{"compound": "Ru", "space_group": "P6_3/mmc", "system": "Cu_Ru at the (0001) I2 stacking fault", "method": "RPBE on r²SCAN geometries", "remark": "not checked against measurements; the reference site may not be converged", "segregation energy at the site closest to the fault plane (negative = bound) [eV]": -0.350}
{"compound": "Rh", "space_group": "Fm-3m", "system": "Ir_Rh at the ISF on the (111) plane", "method": "RPBE on r²SCAN geometries", "remark": "not checked against measurements", "segregation energy at the site closest to the fault plane (negative = bound) [eV]": 0.016, "segregation energy at the lowest-energy site near the fault (negative = bound) [eV]": -0.001}
{"compound": "Mo", "space_group": "Im-3m", "system": "Rh substituting for Mo at the unstable stacking fault for 1/2[1-11] slip on (110)", "method": "RPBE on r²SCAN geometries", "remark": "not checked against measurements", "segregation energy at the site closest to the fault plane (negative = bound) [eV]": -0.755}
{"compound": "GaN", "space_group": "P63mc", "system": "interstitial Na at the I1 stacking fault on (0001), charge +1", "method": "HSE06 on r²SCAN geometries", "remark": "not checked against measurements", "minimum segregation energy over sites in the planar fault, for the side of the polar fault on which the defect has the lower energy, negative if bound to the fault [eV]": 0.934, "dopant segregation energy at the most favorable site near the fault, taken from the side of the polar fault with the lower dopant energy, negative values meaning segregation is favored [eV]": 0.002}
{"compound": "GaAs", "space_group": "F-43m", "system": "B_Ga at the ISF on the (111) plane, charge state 0", "method": "HSE06 on r²SCAN geometries (VASP)", "remark": "not checked against measurements", "segregation energy at the site closest to the fault plane (negative = bound) [eV]": 0.035, "segregation energy at the lowest-energy site near the fault (negative = bound) [eV]": -0.009}
{"compound": "Si", "space_group": "Fd-3m", "system": "Co interstitial at the (111) coherent twin boundary, charge state +1", "method": "PBEsol on r²SCAN geometries", "remark": "not checked against measurements", "segregation energy for the most stable site in the planar fault, with negative values meaning binding [eV]": 0.007, "segregation energy at the lowest-energy site near the fault (negative = bound) [eV]": -0.005}
{"compound": "TaSi2", "space_group": "P6_222", "system": "As replacing Si at a stacking fault with (0001) fault plane, R = 1/6[2-1-10]", "method": "r²SCAN", "remark": "not checked against measurements", "segregation energy at the site closest to the fault plane (negative = bound) [eV]": -0.156, "segregation energy at the lowest-energy site near the fault (negative = bound) [eV]": -0.296, "change in fault energy per 1% of sites, estimated for a dilute random solid solution [mJ/m²]": -6.1}
{"compound": "B in place of one Mo atom 1.2 Å below the Si-terminated hexagonal MoSi2(10-11) surface", "system": "B relaxes off the site", "method": "BEEF-vdW on rescaled rev-vdW-DF2 geometries", "remark": "the same calculation in rev-vdW-DF2 missed its lab check on pure metals; a host atom moved far off its site; metastable, as the impurity lies lower away from the site; reference state: metastable, as the impurity lies lower away from the site", "energy change on moving the impurity to this site from an equivalent site 4.6 Å below the surface [eV]": -1.81}
{"compound": "SiC", "space_group": "P63mc", "system": "interstitial Na at the triple Shockley stacking fault (5,3) on (0001), 4H polytype, Zhdanov numbers counted towards the Si face, charge +1", "method": "PBEsol on rescaled r²SCAN geometries (VASP)", "remark": "not checked against measurements; uncertain by about 0.01 eV from the potential step across the fault", "ΔE_seg (most stable site in or adjacent to the polar fault vs. the side where the guest is lower in energy, < 0 if bound) [eV]": 0.189}
{"compound": "AlN", "space_group": "P63mc", "system": "As on Al's site at the I1 stacking fault on (0001), charge 0", "method": "PBEsol on r²SCAN geometries", "remark": "not checked against measurements; a lower structure may be missing", "segregation energy at the site closest to the fault plane (negative = bound) [eV]": -0.238}
{"compound": "Nb in place of one Si atom in the top plane of the Co/Si-terminated CoSi(100) surface", "method": "BEEF-vdW on rescaled rev-vdW-DF2 geometries", "remark": "the same calculation in rev-vdW-DF2 missed its lab check on pure metals", "energy change on moving the impurity to this site from an equivalent site 4.4 Å below the surface [eV]": -0.39}
{"compound": "CdTe", "space_group": "F-43m", "system": "O on Te's site at the intrinsic stacking fault on (111), charge 0", "method": "r²SCAN", "remark": "not checked against measurements", "segregation energy at the site closest to the fault plane (negative = bound) [eV]": -0.001, "segregation energy at the lowest-energy site near the fault (negative = bound) [eV]": -0.006, "change in fault energy per 1% of sites, estimated for a dilute random solid solution [mJ/m²]": -0.3}
{"compound": "WSi2", "space_group": "I4/mmm", "system": "Ge on W's site at the stacking fault on (110), with a shift of 1/4[1-11]", "method": "RPBE on r²SCAN geometries", "remark": "not checked against measurements", "segregation energy at the site closest to the fault plane (negative = bound) [eV]": -0.257, "segregation energy at the lowest-energy site near the fault (negative = bound) [eV]": -0.361}
{"compound": "RuAl", "space_group": "Pm-3m", "system": "Ti on Ru's site at the antiphase boundary on (112), with a shift of 1/2[11-1], after sliding sideways from the ideal structure", "method": "r²SCAN", "remark": "not checked against measurements", "segregation energy at the site closest to the fault plane (negative = bound) [eV]": -1.102}
{"compound": "δ-Ni2Si(100) slab with one atom of its terminating Ni plane replaced by Mg", "system": "crystal axes b, a, c in order of increasing length", "method": "r²SCAN+rVV10 on rescaled rev-vdW-DF2 geometries", "remark": "the same calculation in rev-vdW-DF2 missed its lab check on pure metals; run without spin, though it may be magnetic", "energy change on moving the impurity to this site from an equivalent site 4.4 Å below the surface [eV]": -1.63}
{"compound": "Ir", "space_group": "Fm-3m", "system": "Te on Ir's site at the top of the slip by 1/6[11-2] on (111)", "method": "PBEsol on r²SCAN geometries", "remark": "not checked against measurements", "segregation energy at the site closest to the fault plane (negative = bound) [eV]": -0.527}
{"compound": "AlAs", "space_group": "F-43m", "system": "Ti substituting for Al at the (110) antiphase boundary, with an in-plane translation away from the ideal structure, q = +1", "method": "PBEsol on r²SCAN geometries", "remark": "not checked against measurements", "segregation energy at the site closest to the fault plane (negative = bound) [eV]": 0.444, "segregation energy at the lowest-energy site near the fault (negative = bound) [eV]": -0.088}
{"compound": "Cu", "space_group": "Fm-3m", "system": "Sb_Cu at the ISF on the (111) plane", "method": "r²SCAN", "remark": "not checked against measurements", "segregation energy at the site closest to the fault plane (negative = bound) [eV]": -0.140}
{"compound": "InAs", "space_group": "F-43m", "system": "Mg on In's site at the intrinsic stacking fault on (111), charge -1", "method": "PBEsol on rescaled r²SCAN geometries (VASP)", "remark": "not checked against measurements; uncertain by about 0.005 eV from the potential step across the fault", "dopant segregation energy at the site closest to the fault plane, taken from the side of the polar fault with the lower dopant energy, negative values meaning segregation is favored [eV]": 0.005, "dopant segregation energy at the most favorable site near the fault, taken from the side of the polar fault with the lower dopant energy, negative values meaning segregation is favored [eV]": -0.006}
{"compound": "W", "space_group": "Im-3m", "system": "Bi substituting for W at the unstable stacking fault for 1/2[1-11] slip on (110)", "method": "RPBE on r²SCAN geometries", "remark": "not checked against measurements", "segregation energy at the site closest to the fault plane (negative = bound) [eV]": -1.349}
{"compound": "Al", "space_group": "Fm-3m", "system": "P substituting for Al at the unstable stacking fault for 1/6[11-2] slip on (111)", "method": "PBEsol on r²SCAN geometries", "remark": "not checked against measurements", "segregation energy at the site closest to the fault plane (negative = bound) [eV]": -0.147}
{"compound": "Au", "space_group": "Fm-3m", "system": "Ta substituting for Au at the (111) coherent twin boundary", "method": "r²SCAN", "remark": "not checked against measurements", "segregation energy at the site closest to the fault plane (negative = bound) [eV]": 0.078, "segregation energy at the lowest-energy site near the fault (negative = bound) [eV]": 0.016}
{"compound": "Zr", "space_group": "P6_3/mmc", "system": "Nb_Zr at the (0001) I2 stacking fault", "method": "r²SCAN", "remark": "not checked against measurements", "segregation energy at the site closest to the fault plane (negative = bound) [eV]": -0.132}
{"compound": "BN", "space_group": "F-43m", "system": "Sb_B at the ISF on the (111) plane, charge state 0", "method": "HSE06 on r²SCAN geometries", "remark": "not checked against measurements", "segregation energy at the site closest to the fault plane (negative = bound) [eV]": -0.668}